Simulation summary

Task: estimate the r2SCAN+rVV10 result for Fr5AuPoO2 in P4/mmm.
Answer: theoretical least direct gap 0.77 eV, theoretical band gap with spin-orbit coupling 0.69 eV and theoretical least direct gap with spin-orbit coupling 0.72 eV

Q: What does HSE give for Na2TiF6 in P321?
A: The theoretical least direct gap is 7.23 eV and the theoretical band gap with spin-orbit coupling is 7.21 eV.

Q: What does r2SCAN+rVV10 give for C4H7N9 in P21/c?
A: The theoretical least direct gap is 3.66 eV.

Q: What does HSE give for EuAl3CmO7 in Cmm2?
A: The theoretical least direct gap is 1.77 eV.

Q: What does HSE give for PKU-5 (Al4B6O15)?
A: The theoretical least direct gap is 7.95 eV and the theoretical band gap with spin-orbit coupling is 7.76 eV.

Task: estimate the HSE result for K2NpPuBr8 in P-1.
Answer: theoretical least direct gap 2.68 eV

Task: estimate the HSE result for Al4GeO8 in C2/m.
Answer: theoretical least direct gap 6.01 eV and theoretical band gap with spin-orbit coupling 5.95 eV

Task: estimate the GW (G0W0@r2SCAN) result for Na3BeAlSi2O8 in P21212.
Answer: theoretical least direct gap 8.04 eV, quasiparticle weight at valence top 0.81 and quasiparticle weight at conduction bottom 0.88